Within r2SCAN+rVV10, Fm-3m Pt(100) on Pnma ThSe2(100) is found to have a shortest distance across of 2.31 Å and an interface dipole of 0.391 eV.

Fm-3m Cu(110) on Pnnm PtO2(100), fit 2 was studied in r2SCAN+rVV10, where its shortest distance across equals 1.86 Å and its interface dipole equals -2.52 eV.